Calculated properties

Within scalar-relativistic PBE0, an isolated pair of neutral La and Pb atoms (lowest electronic state found, relative to the separate atoms) (remark: not checked against measurements) is found to have an interaction energy at a separation of 0.4 Å of 9607.4 eV, an interaction energy at a separation of 0.45 Å of 6762.4 eV, an interaction energy at a separation of 0.5 Å of 4912.5 eV, an interaction energy at a separation of 0.6 Å of 2706.4 eV, an interaction energy at a separation of 0.7 Å of 1569.5 eV and an interaction energy at a separation of 0.8 Å of 959.7 eV.
an isolated pair of neutral Os and Ir atoms (lowest electronic state found, relative to the separate atoms) was studied in scalar-relativistic Hartree-Fock (remark: not checked against measurements), where its interaction energy at a separation of 1 Å equals 302.9 eV.
the Ta + Pb system (two neutral atoms in free space) (lowest state found, referenced to the free atoms) was studied in scalar-relativistic r²SCAN (remark: not checked against measurements; lacks spin-orbit coupling, which matters here), where its interaction energy at a separation of 1.2 Å equals 143.9 eV, its interaction energy at a separation of 1.3 Å equals 94.95 eV, its interaction energy at a separation of 1.4 Å equals 62.81 eV, its interaction energy at a separation of 1.5 Å equals 41.48 eV, its interaction energy at a separation of 1.6 Å equals 27.24 eV and its interaction energy at a separation of 1.8 Å equals 10.89 eV.
an isolated pair of neutral Os and Tl atoms (lowest electronic state found, relative to the separate atoms) was studied in scalar-relativistic LDA (remark: not checked against measurements), where its interaction energy at a separation of 1 Å equals 347.0 eV and its interaction energy at a separation of 1.1 Å equals 220.1 eV.
the Ta + Hg system (two neutral atoms in free space) (lowest state found, referenced to the free atoms) was studied in scalar-relativistic CCSD(T) (remark: not checked against measurements; lacks spin-orbit coupling, which matters here), where its interaction energy at a separation of 1.2 Å equals 130.0 eV, its interaction energy at a separation of 1.3 Å equals 84.98 eV, its interaction energy at a separation of 1.4 Å equals 56.33 eV, its interaction energy at a separation of 1.5 Å equals 37.76 eV, its interaction energy at a separation of 1.6 Å equals 25.51 eV and its interaction energy at a separation of 1.8 Å equals 11.72 eV.
the Re + Os system (two neutral atoms in free space) (lowest state found, referenced to the free atoms) was studied in scalar-relativistic ωB97M-V (remark: not checked against measurements), where its interaction energy at a separation of 1 Å equals 284.7 eV.